DFT results

[HSEsol] LaAlSi [I41md]: computed Eg = 0.0 eV
[HSEsol] Hf2Ir6Pt3Zr [C2/m, #12], +1.5% biaxial strain in the (001) plane: computed Eg = 0.0 eV
[r2SCAN+SOC] Cu2S2Se2SiZn [C2, #5]: computed Eg = 1.2 eV
[PBEsol+SOC] Au2Cu [C2/m, #12]: computed Eg = 0.0 eV
[HSE06 hybrid DFT] Cs2S2Se2Sn2Sr [C2/m, #12]: computed Eg = 1.5 eV
[GGA-PBEsol] AsOScZn [R-3m, #166], on the lattice of YZnAsO: computed Eg = 0.0 eV
[r2SCAN+D3(BJ)-ATM+SOC] Ag3Bi2K3 [R-3m, #166]: computed Eg = 0.9 eV
[HSE06 hybrid DFT] PdZr2 [I4/mcm, #140]: computed Eg = 0.0 eV
[HSE06 hybrid DFT] Al5Ga2P7 [R3m, #160], on the lattice of Ga2Al5As7: computed Eg = 2.3 eV
[HSE06 hybrid DFT] BaCaCdSe3 [Cmcm, #63]: computed Eg = 2.7 eV
[vdW-DF2] CuLuOTe [P4/nmm, #129]: computed Eg = 1.0 eV
[r2SCANh] BrLaO2Pb [I4mm, #107], +2% biaxial strain in the (001) plane, other dimensions held: computed Eg = 3.9 eV
[HISS] AgAuSc [I4mm, #107]: computed Eg = 0.0 eV
[HSE06+D3(BJ)] GePbS6Se2Zr2 [Cm, #8], +1% biaxial strain in the (100) plane: computed Eg = 1.1 eV
[HSE06 hybrid DFT] InSSeY [R3m, #160]: computed Eg = 1.2 eV
[HSE06 hybrid DFT] ordered LiTa0.5Nb0.5O3 [Amm2, #38], +0.5% biaxial strain in the (001) plane: computed Eg = 5.1 eV